{"compound": "Sr2ZnCd3Ge2Si2", "space_group": "C2", "method": "SOGGA", "theoretical band gap [eV]": 0.00}
{"compound": "ZrS3", "space_group": "P21/m", "method": "r2SCAN+D3(BJ)", "theoretical band gap [eV]": 1.45, "expt.": "optical gap = 2.17 eV (monoclinic, single crystal, optical transmission)"}
{"compound": "HfTiTe4", "space_group": "P2/m", "system": "at 4.5 GPa", "method": "HISS+SOC", "theoretical band gap [eV]": 0.00}
{"compound": "tetragonal palladium aluminum germanide Pd5AlGe", "space_group": "P4/mmm", "system": "on the lattice of Pd5SnGe", "method": "DFT-PBEsol", "theoretical band gap [eV]": 0.00}
{"compound": "trigonal Sr-Zr-Cu-Zn compound SrZrCu2Zn2", "space_group": "P-3m1", "method": "DFT-HSE06", "theoretical band gap [eV]": 0.00}
{"compound": "MgCdZn2S4", "space_group": "Cm", "system": "+0.8% biaxial strain in the (001) plane", "method": "HISS", "theoretical band gap [eV]": 3.57}
{"compound": "MAX-phase CGeV2", "method": "DFT-HSE06", "theoretical band gap [eV]": 0.00, "expt.": "band gap = 0 eV (MAX phase, a metal, no gap)"}
{"compound": "hafnon (hafnium(IV) silicate)", "system": "-1% uniaxial strain along [110]", "method": "RS-DDH+SOC", "theoretical band gap [eV]": 8.19, "expt.": "unstrained HfSiO4 (amorphous): band gap = 6.0 eV"}
{"compound": "cubic GeSi7", "space_group": "P-43m", "system": "+1.2% uniaxial strain along [111]", "method": "GFN1-xTB (tight binding)", "theoretical band gap [eV]": 0.21}
{"compound": "trigonal HfMoS2Te2", "space_group": "P3m1", "method": "DFT-HSE06", "theoretical band gap [eV]": 0.00}
{"compound": "orthorhombic Al4As4GaSb", "space_group": "Imm2", "system": "at 6 GPa", "method": "r2SCAN+SOC", "theoretical band gap [eV]": 1.00}
{"compound": "Pd2AuAl", "space_group": "P4/mmm", "method": "PBEsol+SOC", "theoretical band gap [eV]": 0.00}
{"compound": "cubic Laves phase Co2Nb", "method": "HSE12", "theoretical band gap [eV]": 0.00, "expt.": "band gap = 0 eV (MgCu2 type, a metal, no gap)"}
{"compound": "triclinic BrCl2P", "space_group": "P1", "system": "on the lattice of AsCl2Br", "method": "HSE06+D3(BJ)", "theoretical band gap [eV]": 3.75}
{"compound": "trigonal tantalum tungsten tin sulfide Ta2WSnS8", "space_group": "P3m1", "method": "DFT (LDA)", "theoretical band gap [eV]": 0.00}
{"compound": "cubic FrI6InLuRb", "space_group": "F-43m", "method": "r2SCAN+D4", "theoretical band gap [eV]": 2.72}
{"compound": "trigonal Se7TeZr4", "space_group": "P3m1", "method": "r2SCAN+rVV10", "theoretical band gap [eV]": 0.37}
{"compound": "ScIn2AlN4", "space_group": "Cmmm", "system": "at 4.5 GPa", "method": "DFT (LDA)", "theoretical band gap [eV]": 1.10}
{"compound": "rhombohedral SeTe2", "space_group": "R3m", "method": "EV93", "theoretical band gap [eV]": 0.63}
{"compound": "tetragonal Nb-Pt-Al compound NbPtAl2", "space_group": "P4/mmm", "system": "+1.5% uniaxial strain along [001]", "method": "SCAN", "remark": "doubtful: it relaxed to a cell whose proportions differ from the given one's by over 8%", "theoretical band gap [eV]": 0.00}
{"compound": "cubic Hf-Fe compound HfFe5", "space_group": "F-43m", "method": "DFT-HSE06", "theoretical band gap [eV]": 0.00}
{"compound": "Sc4PdAg", "space_group": "Cmmm", "method": "DFT-PBEsol", "theoretical band gap [eV]": 0.00}
{"compound": "rhombohedral Cl3H4NPb", "space_group": "R3", "system": "at 12 GPa", "method": "GW (G0W0@PBE)", "theoretical band gap [eV]": 4.87}
{"compound": "2H delafossite silver aluminium oxide", "system": "+1.12% shear strain between [11-20] and [0001]", "method": "DFT-HSE06", "theoretical band gap [eV]": 2.88, "expt.": "unstrained AgAlO2 (β, cristobalite type): band gap = 2.95 eV"}